First-principles data

With HSE06, we obtain for monoclinic RbNaMgO2 (space group C2/c, No. 15) a lowest q = 0 optical phonon frequency ν_opt (minus sign if imaginary) of 60.60 1/cm.
With r2SCAN+D3(BJ), we obtain for 2H-NbS2 (space group P63/mmc) (+2.25% shear strain between [1-100] and [0001]) a lowest q = 0 optical phonon frequency ν_opt (minus sign if imaginary) of 32.60 1/cm.
With SevenNet-0+D3(BJ) (machine-learned potential), we obtain for monoclinic Th3S3H3IBr2 (space group Cm, No. 8) (remark: doubtful: it relaxed to a cell whose proportions differ from the given one's by over 8%) a lowest q = 0 optical phonon frequency ν_opt (minus sign if imaginary) of 46.78 1/cm.
Calculations on rhombohedral ordered In0.8Al0.2Sb (space group R3m, No. 160) with r2SCAN yield a lowest q = 0 optical phonon frequency ν_opt (minus sign if imaginary) of 27.05 1/cm.
With r2SCAN, we obtain for trigonal InGa2PAs2 (space group P3m1, No. 156) a lowest q = 0 optical phonon frequency ν_opt (minus sign if imaginary) of 47.43 1/cm, a κ_l,avg (300 K) of 18.97 W m-1 K-1, an in-plane (⊥ c) lattice thermal conductivity at 300 K of 20.65 W m-1 K-1, a phonon thermal conductivity along the c-axis at 300 K of 15.59 W m-1 K-1 and a direction-averaged lattice contribution to the thermal conductivity at 300 K with every element isotopically pure of 19.18 W m-1 K-1.
Calculations on MgGa2SiN4 (space group I-42m) (-1.5% biaxial strain in the (001) plane) with r2SCAN yield a lowest q = 0 optical phonon frequency ν_opt (minus sign if imaginary) of 215.2 1/cm, a κ_l,avg (300 K) of 93.72 W m-1 K-1, an in-plane (⊥ c) lattice thermal conductivity at 300 K of 95.48 W m-1 K-1, a phonon thermal conductivity along the c-axis at 300 K of 90.19 W m-1 K-1 and a direction-averaged lattice contribution to the thermal conductivity at 300 K with every element isotopically pure of 100.7 W m-1 K-1.
Calculations on orthorhombic Rb2Pd3Se4 (space group Fmmm, No. 69) with PBEsol yield a lowest q = 0 optical phonon frequency ν_opt (minus sign if imaginary) of 53.43 1/cm.
With r2SCAN, we obtain for monoclinic MgAgGaTe3 (space group Cm, No. 8) a lowest q = 0 optical phonon frequency ν_opt (minus sign if imaginary) of 31.64 1/cm.
Calculations on B31 nickel monosilicide (+2% uniaxial strain along [100], other dimensions held) with HSE06 yield a lowest q = 0 optical phonon frequency ν_opt (minus sign if imaginary) of 155.9 1/cm.
With PBEsol, we obtain for trigonal Ca2CdO3 (space group P-3m1, No. 164) (on the lattice of Ca2MgO3) a lowest q = 0 optical phonon frequency ν_opt (minus sign if imaginary) of 129.3 1/cm, a mean clamped-ion dielectric constant of 4.367, a direction-averaged n(0) of 2.090 and a refractive index difference n_e − n_o of -0.021.
Calculations on hexagonal ordered CaCuAs0.5Sb0.5 (space group P-6m2, No. 187) (+2.4% biaxial strain in the (10-10) plane) with MACE-MPA-0 (machine-learned potential) yield a lowest q = 0 optical phonon frequency ν_opt (minus sign if imaginary) of 60.17 1/cm.
With HSE06, we obtain for cubic TiRh7 (space group Fm-3m, No. 225) (+2% biaxial strain in the (001) plane) a lowest q = 0 optical phonon frequency ν_opt (minus sign if imaginary) of 111.4 1/cm.
With r2SCAN, we obtain for orthorhombic SrYAuS3 (space group Cmcm, No. 63) a lowest q = 0 optical phonon frequency ν_opt (minus sign if imaginary) of -28.83 1/cm.
With PET-OMat-S (machine-learned potential), we obtain for tetragonal LaCoP (space group I4_1md, No. 109) (+1.6% biaxial strain in the (001) plane) a lowest q = 0 optical phonon frequency ν_opt (minus sign if imaginary) of 80.46 1/cm.
With r2SCAN, we obtain for tetragonal YLuAgO2 (space group I4mm, No. 107) a lowest q = 0 optical phonon frequency ν_opt (minus sign if imaginary) of 67.92 1/cm.
With PET-OMAD-S (machine-learned potential), we obtain for Mg2Hg2Se3Te (space group R3m) a lowest q = 0 optical phonon frequency ν_opt (minus sign if imaginary) of 17.65 1/cm.
With PBEsol, we obtain for trigonal AgCu2Al2 (space group P3m1, No. 156) a lowest q = 0 optical phonon frequency ν_opt (minus sign if imaginary) of 100.1 1/cm.
Calculations on Sb3GaN2As2 (space group Cmm2) with PBEsol yield a lowest q = 0 optical phonon frequency ν_opt (minus sign if imaginary) of -108.2 1/cm.
With HSE06, we obtain for NiAs-type scandium monotelluride (space group P6_3/mmc, No. 194) (-1.5% uniaxial strain along [11-20]) a lowest q = 0 optical phonon frequency ν_opt (minus sign if imaginary) of 122.1 1/cm.
With LDA+SOC, we obtain for cubic Zr3TaC (space group Pm-3m, No. 221) (on the lattice of Ti3TaC) a lowest q = 0 optical phonon frequency ν_opt (minus sign if imaginary) of 171.7 1/cm.
Calculations on tetragonal Ti2N2O (space group I4/mmm, No. 139) (on the lattice of Zr2N2O) with HSE06 yield a lowest q = 0 optical phonon frequency ν_opt (minus sign if imaginary) of -197.6 1/cm.
Calculations on Na3LiTe2 (space group P-4m2) with MACE-MPA-0 (machine-learned potential) yield a lowest q = 0 optical phonon frequency ν_opt (minus sign if imaginary) of 62.35 1/cm.
Calculations on monoclinic Ga2S3 (space group Cc) (+2.4% biaxial strain in the (001) plane) with PBEsol yield a lowest q = 0 optical phonon frequency ν_opt (minus sign if imaginary) of 68.69 1/cm, a mean clamped-ion dielectric constant of 6.078 and a direction-averaged n(0) of 2.465. As measured, unstrained Ga2S3 (γ, F-43m) has an electronic permittivity of 5.8 (298 K, infrared reflectivity).
With r2SCAN+D3(BJ), we obtain for rhombohedral BaS2O6 (space group R3, No. 146) (on the lattice of CaS2O6) a lowest q = 0 optical phonon frequency ν_opt (minus sign if imaginary) of 48.20 1/cm.
Calculations on hexagonal Ni3In2Bi (space group P6/mmm, No. 191) with HSE06 yield a lowest q = 0 optical phonon frequency ν_opt (minus sign if imaginary) of 39.63 1/cm.
Calculations on wurtzite CdS (space group P63mc) with PBEsol yield a lowest q = 0 optical phonon frequency ν_opt (minus sign if imaginary) of 41.82 1/cm, a κ_l,avg (300 K) of 14.51 W m-1 K-1, an in-plane (⊥ c) lattice thermal conductivity at 300 K of 14.31 W m-1 K-1, a phonon thermal conductivity along the c-axis at 300 K of 14.90 W m-1 K-1 and a direction-averaged lattice contribution to the thermal conductivity at 300 K with every element isotopically pure of 15.27 W m-1 K-1. Measurements on it find a thermal conductivity of 15.9 W/(m K) (287 K), a thermal conductivity of 14 W/(m K) (greenockite, in the basal plane) and a thermal conductivity of 20 W/(m K) (along c, 300 K).
Calculations on tetragonal CsCl2 (space group I4/mmm, No. 139) (-1.5% uniaxial strain along [100], other dimensions held) with PBEsol yield a lowest q = 0 optical phonon frequency ν_opt (minus sign if imaginary) of 20.46 1/cm, a mean clamped-ion dielectric constant of 3.260 and a direction-averaged n(0) of 1.806.
Calculations on rhombohedral ordered Sr0.5Ca1.5Ag3Ga (space group R3m, No. 160) with PBEsol yield a lowest q = 0 optical phonon frequency ν_opt (minus sign if imaginary) of 56.00 1/cm.
Calculations on rhombohedral BaBi2Al2O7 (space group R32, No. 155) (-0.75% biaxial strain in the (0001) plane) with MACE-MPA-0 (machine-learned potential) yield a lowest q = 0 optical phonon frequency ν_opt (minus sign if imaginary) of -53.94 1/cm.
Calculations on rhombohedral Ba2IrCu (space group R3m, No. 160) with HSE06 yield a lowest q = 0 optical phonon frequency ν_opt (minus sign if imaginary) of 56.06 1/cm.
With r2SCAN, we obtain for hexagonal Co4PtNi (space group P6/mmm, No. 191) (at 12 GPa) a lowest q = 0 optical phonon frequency ν_opt (minus sign if imaginary) of -56.36 1/cm.
Calculations on tetragonal ScMo2Al4 (space group I4/mmm, No. 139) with HSE06 yield a lowest q = 0 optical phonon frequency ν_opt (minus sign if imaginary) of 134.1 1/cm.